Calculated properties

HSE gives P hopping along Si³⁺-O-Si⁴⁺ in amorphous SiO2 with an oxygen vacancy (across 4: Si-O-Si 119°) with charge +1 a formation energy relative to the atom in crystalline Si and a host with the same charge of 0.747 eV, an energy change in the hop of 0.433 eV and a migration barrier of 1.11 eV.

PET-MAD (a learned potential) gives B hopping along Si²⁺-O-Si⁴⁺ at a Si(001)/SiO2 interface, model A (across 27: Si-O-Si 161°) at -2.0% strain with charge +1 a formation energy relative to the atom in crystalline Si and a host with the same charge of 3.21 eV and a migration barrier of 0.793 eV.